Calculated properties

1. Ga4Te2SeS (Pm): DFT-LDA energy of mixing from Ga2TeS and Ga2TeSe in the P2/m structure 2.529 meV/atom